| Crystal | Symmetry | Method | Formation energy [eV per atom] |
|---|---|---|---|
| Ca₂BaPN | Cc, #9 | PBEsol | -1.0 |
| Hg₃Rb₃Cs | P6₃/m, #176 | r2SCAN | -0.2 |
| chlorine(I) oxide | I4₁/amd, #141 | r2SCAN+rVV10 | 0.1 |
| Ir₁₅Mo₃Li₂ | C2/m, #12 | r2SCAN | -0.3 |